DFT results

| Crystal | Space group | Case | experiment | Method | Remark | Total magnetic moment per atom [μ_B/atom] |
|---|---|---|---|---|---|---|
| C14 NbMn2 | - | -1.5% uniaxial strain along [11-20] | - | DFT (PBEsol) | - | 0.21 |
| CrN | I4/mmm | -4.5% biaxial strain in the (001) plane, other dimensions held | - | DFT-LDA | - | 0.00 |
| scheelite-type YCrO4 | - | - | - | PW91 | - | 0.17 |
| NiCu3Al | R3m | on the lattice of AgCu3Al | - | DFT (PBE) | - | 0.07 |
| CaMnSe3 | I4/m | - | - | DFT (PBE) | not the ground state | 0.00 |
| LaYTi2O6 | P3m1 | on the lattice of LaYSc2O6 | - | DFT (PBEsol) | - | 0.20 |
| K2MgCrF6 | I4/mmm | at 10 GPa | - | DFT (PBE) | - | 0.40 |
| rhodochrosite (MnCO3) | R-3c | -1% biaxial strain in the (10-10) plane | - | r2SCAN meta-GGA | - | 0.00 |
| MnZrO3 | R-3 | +1.6% uniaxial strain along [1-100] | - | DFT (PBEsol) | - | 0.00 |
| TiPbCSn | P3m1 | at 2 GPa | - | DFT (PBEsol) | - | 0.12 |
| VTa2NbSe8 | Pmmm | - | - | DFT-LDA | - | 0.06 |
| NaTiNBr | R3m | +1% biaxial strain in the (11-20) plane | - | DFT (PBE) | - | 0.24 |
| NiAg | Cmmm | - | - | DFT-LDA | - | 0.05 |
| MoNiSi | F-43m | - | - | revPBE | - | 0.57 |
| FeCo3 | P4/mmm | - | - | DFT (PBE) | - | 1.89 |
| Mn2CrSO7 | P21 | - | - | PBE+U | - | 0.46 |
| MnSnSe3 | R3 | - | - | DFT (PBE) | - | 0.70 |
| CoGa2O4 | Fd-3m | - | - | DFT (PBE) | - | 0.00 |
| Pb2ZrRuO6 | Pmm2 | - | - | DFT (PBE) | - | 0.19 |
| HfTi2VO8 | Pmmm | - | - | HSE06 hybrid DFT | - | 0.08 |
| Fe2O3 | R-3c | -2% uniaxial strain along [0001] | unstrained Fe2O3 (α (hematite), R-3c): saturation moment per atom = 0.002 μB (in a saturating field, along perpendicular to [111], weak ferromagnetic moment of canted antiferromagnet) | DFT (PBE) | - | 0.40 |
| B2 AuMn | - | - | - | DFT-LDA | not the ground state | 2.00 |
| Fe3Al | Fm-3m | at 5 GPa | Fe3Al (Fm-3m) at ambient pressure: saturation moment per atom = 1.3 μB | WC | - | 1.39 |
| FeCoPt | C2/m | +3% biaxial strain in the (100) plane, other dimensions held | - | rSCAN | - | 1.75 |
| RbKMnF4 | I4mm | - | - | DFT (PBE) | - | 0.71 |
| V2AgO4 | I41/amd | spins alternating (110) planes | - | DFT (PBE) | - | 0.00 |
| V2WMoS8 | P-6m2 | -1.5% biaxial strain in the (0001) plane | - | rev-vdW-DF2 | - | 0.10 |
| W3Mn3B4 | Amm2 | +3% uniaxial strain along [001], other dimensions held | - | DFT (PBEsol) | - | 0.51 |
| Na2CuF4 | P21/c | +3% uniaxial strain along [010] | - | SCAN | - | 0.14 |
| layered LiCrO2 | - | - | - | DFT-LDA | not the ground state | 0.75 |
| CuCrS2 | R3m | - | - | PBEsol+U | - | 0.75 |
| CoNbO2F2 | C2/c | - | - | PBE+U | - | 0.33 |